Calculated properties

## Σ65 (810)[001] symmetric tilt grain boundary in diamond-cubic Si
r²SCAN results
shortest Si–Si interatomic distance: 2.28 Å

## symmetric tilt grain boundary (109)[010] of C11b-type WSi2
r²SCAN results
minimum Si–Si separation: 2.27 Å
nearest-neighbour Si–W spacing (minimum): 2.34 Å
minimum W–W separation: 3.09 Å

## alpha-Zr5Si4
rev-vdW-DF2 results
nearest-neighbour Si-Si distance: 2.515 Å
nearest Si–Zr separation: 2.635 Å
nearest-neighbour Zr-Zr distance: 3.057 Å

## cobalt disilicide (CoSi2) [Fm-3m, cubic], fluorite-type structure, in shear on (001) along [100], other stresses relaxed
r²SCAN results
remark: past the first instability in r2SCAN
shortest interatomic distance d(Si–Si) at the highest stress for pairs that were neighbours before straining: 2.42 Å
maximum Si-Si distance at maximum stress among pairs that are neighbors at zero strain: 3.31 Å
shortest Co–Si bond length at peak stress among bonds present in the unstrained crystal: 2.27 Å
maximum Co–Si bond length at peak stress (bonds as defined in the unstrained crystal): 2.42 Å

## titanium disilicide (TiSi2) [Fddd, orthorhombic], C54 structure, axes b < a < c, in shear on (001) along [100], other stresses relaxed
r²SCAN results
shortest interatomic distance d(Si–Si) at the highest stress for pairs that were neighbours before straining: 2.44 Å
maximum Si-Si distance at maximum stress among pairs that are neighbors at zero strain: 2.79 Å
shortest Ti–Si bond length at peak stress among bonds present in the unstrained crystal: 2.6 Å
maximum Ti–Si bond length at peak stress (bonds as defined in the unstrained crystal): 2.74 Å